Simulation summary

According to r2SCAN, Rb2LiSbCl6 in Fm-3m, #225 has a formation enthalpy of -1.75 eV per atom. According to r2SCAN+DMFT at 600 K, paramagnetic, HfTi$_{3}$O$_{8}$ in P2/c has a largest unscreened (instantaneous) local moment along one axis within DMFT of 1.13 μB and a largest persistent on-site moment along one axis in the paramagnetic DMFT solution of 0.04 μB.